In6IrO12 [R-3] by HSE06 -> calculated minimum vertical gap between the valence and conduction bands 1.91 eV
InTe [P63/mmc] by r2SCAN+rVV10 -> exfoliation energy normalised by in-plane area 14.5 meV/Å², exfoliation energy E_exf (dispersion term omitted) 3.11 meV/Å²
Sc2MoO6 [P321] by the study of doping limits (r2SCAN, against HSE06's band edges) -> p-type pinning energy relative to the VBM 2.36 eV, n-type doping limit below the conduction band minimum 0.05 eV
SrYScTe4 [Pnma] by HSE06 -> total magnetic moment per atom 0.00 μB per atom
BaCu2S2 [Pnma] by a search for surface states (r2SCAN+rVV10) (remark: may differ on a face or cut of like energy) -> calculated energy depth to which empty surface states extend into the bandgap 0.00 eV, calculated band gap narrowing due to occupied surface states 0.00 eV, calculated part of the energy gap E_g taken up by surface states 0.00 eV
AgSbTeO6 [P-31c] by HSE06 with spin-orbit coupling where it matters, at 300 K -> HSE06 electron DOS mass 0.36 m0
ZnBiSb [I4/mmm], no spin by r2SCAN+rVV10 -> formation energy per atom 0.22 eV per atom
Sn7W8TcO32 [C2] by r2SCAN -> crystal density 7.35 g cm⁻³, energy relative to competing phases 57 meV per atom, E_coh 5.80 eV per atom